formula & functional & shortest Al-Co distance (adsorbate Al, surface Co) [Å] & minimum Al-Al bond length between adsorbate and surface [Å] & shortest Cl-Co distance (adsorbate Cl, surface Co) [Å] & Al–C bond length in the adsorbate [Å] & longest C–C bond in the adsorbed species [Å] & Al–Cl bond length in the adsorbate [Å] \\
\hline
Al(CH3CH(CH2)CH3)Cl on the Al/Co-terminated CoAl(110) surface & rev-vdW-DF2 & 2.25 & 3.03 & 2.45 & 1.98 & 1.54 & 2.27 \\